| Crystal | Symmetry | System | Method | Result |
|---|---|---|---|---|
| orthorhombic RuPt4NiSi4 | #38 | +0.5% uniaxial strain parallel to [100] | r²SCAN | d_max from Ru to its first coordination shell 2.772 Å; mean ε_trans -0.220 % |
| orthorhombic RuIrO4 | #65 | +2% uniaxial strain parallel to [010] | r²SCAN | d_max from Ru to its first coordination shell 1.981 Å; mean ε_trans -0.342 % |
| monoclinic Ru7Al3 | #12 | under an applied pressure of 8 GPa | r²SCAN | d_max from Ru to its first coordination shell 3.077 Å; volume change -2.893 % |
| RuCo3Si8 | Cmmm | at 4 GPa | r²SCAN | d_max from Ru to its first coordination shell 2.415 Å; volume change -1.948 % |
| orthorhombic WMoRu5Ag | #38 | - | r²SCAN | d_max from Ru to its first coordination shell 2.848 Å |
| monoclinic RuPd3Ge4 | #6 | biaxial ε∥ = +1%, (001) plane | r²SCAN | d_max from Ru to its first coordination shell 2.593 Å; out-of-plane strain ε⊥ for the (001) orientation -0.966 % |
| orthorhombic RuPt2NiAl4 | #65 | - | r²SCAN | d_max from Ru to its first coordination shell 3.070 Å |
| orthorhombic TiRu6Si5 | #65 | -0.5% uniaxial strain parallel to [010] | r²SCAN | d_max from Ru to its first coordination shell 3.033 Å; mean ε_trans 0.161 % |
| orthorhombic RuCo4Al5 | #65 | - | r²SCAN | d_max from Ru to its first coordination shell 2.516 Å |
| orthorhombic Ru3Ga2B2 | #65 | +1.2% uniaxial strain parallel to [001] | r²SCAN | d_max from Ru to its first coordination shell 2.550 Å; mean ε_trans -0.382 % |
| orthorhombic Sc8Ru6CoRh | #65 | - | r²SCAN | d_max from Ru to its first coordination shell 2.769 Å |
| orthorhombic Ti5TaRu6 | #65 | - | r²SCAN | d_max from Ru to its first coordination shell 2.694 Å |